First-principles data

Formula  Symmetry  System  Method  Strain energy E<sub>s</sub> [meV per atom]  Average in-plane stress (tensile positive) [GPa]
calcium pyroniobate  C2/m, no. 12  -1% isotropic strain within the (001) plane  GGA-PBEsol  1.383  -1.299